hybrid DFT (HSE06) gives arsenopyrite-type RuSbTe a calculated direct band gap of 1.28 eV. As measured, RuSbTe (P21/c) has a band gap of 0.5 eV (thermal gap, from data above 500 K, resistivity vs temperature).
DFT-PBEsol gives YZrSb (space group I4/mmm) a net spin moment of 0.0 μB/atom.